Simulation summary

- ordered Ba<sub>2</sub>Sb<sub>0.5</sub>P<sub>0.5</sub> in C2/c: r2SCAN+rVV10 cell volume per atom 41.5 A^3/atom
- La<sub>3</sub>ZnN in Pnma: r2SCAN+rVV10 EFG tensor eigenvalue V<sub>zz</sub> for Zn -1.20 ×10²¹ V/m², EFG asymmetry (Zn) 0.96, Zn quadrupolar coupling constant C<sub>Q</sub> (absolute value) 3.53 MHz, highest zero-field quadrupole resonance frequency of the Zn nuclei 0.940 MHz, EFG tensor eigenvalue V<sub>zz</sub> for N -0.58 ×10²¹ V/m², EFG asymmetry (N) 0.65
- TeSe<sub>2</sub> in P2: r2SCAN+rVV10 density of states effective mass for electrons 0.30 mₑ, conduction band effective density of states N<sub>c</sub> at 300 K 4e+18 per cm³, energy separation between the two lowest conduction bands 0.93 eV, hole mass 0.43 mₑ, hole density-of-states effective mass 1.1 mₑ, effective density of states for holes at T = 300 K 3e+19 per cm³
- Y<sub>3</sub>PtAl<sub>3</sub>Ge<sub>2</sub> in P-62m: r²SCAN absorption cross section per unit volume of a small sphere in water from 400 to 700 nm 10 μm²/μm³, absorption cross section per unit volume of a small sphere in water from 700 to 1350 nm 4.0 μm²/μm³
- Ba<sub>3</sub>Er<sub>2</sub>Cu<sub>2</sub>PtO<sub>10</sub> in C2/m: r²SCAN E<sub>form</sub> -2.44 eV per atom
- RbLaSe<sub>4</sub> in P4/nbm: r2SCAN+rVV10 smallest selenium–selenium separation d<sub>min</sub> 2.40 Å, shortest La–Se bond length 3.11 Å, shortest Rb–Se bond length 3.54 Å
- ordered Sr<sub>1.5</sub>Ca<sub>3.5</sub>Ag<sub>2</sub> in C2/m: r²SCAN electronic DOS at the Fermi energy 0.83 per eV per atom
- CeCr4S8 in R-3m: r²SCAN shortest Cr–S bond length 2.39 Å, shortest Ce–S bond length 2.72 Å
- RbTlAl2Br8 in R-3: r2SCAN+rVV10 calculated lowest direct bandgap 4.65 eV, bandgap calculated with spin–orbit coupling (SOC) 4.16 eV
- PrGeSi in Imma: r²SCAN (remark: metallic, and in good metals electrons carry most of the heat) Pugh's ratio B/G 3.69, longitudinal speed of sound 4.14 km s⁻¹, shear-wave speed c<sub>s</sub> 1.85 km s⁻¹, mean sound speed 2.09 km s⁻¹, Debye temperature 221 K, κ<sub>min</sub> 0.55 W m⁻¹ K⁻¹
- AgZn2Al in Pmmm: r²SCAN free-carrier plasma energy without interband screening 7.69 eV, minimum Drude plasma frequency over polarization directions 6.68 eV, lowest volume plasmon energy E<sub>p</sub> 12.16 eV, localized surface plasmon resonance quality factor −ε<sub>1</sub>/ε<sub>2</sub> at 633 nm 1.1, solar absorptance of an opaque sample 20 %, T<sub>vis</sub> of a 10 nm film 16 %
- C6H3N5O6 in Pca21: r2SCAN+rVV10 number of 2p electrons per carbon atom in filled states 2.5, occupied C 2p band centre relative to the VBM -5.46 eV, number of 1s electrons per hydrogen atom in filled states 0.7, occupied H 1s band centre relative to the VBM -6.94 eV, number of 2p electrons per oxygen atom in filled states 4.4, occupied O 2p band centre relative to the VBM -3.55 eV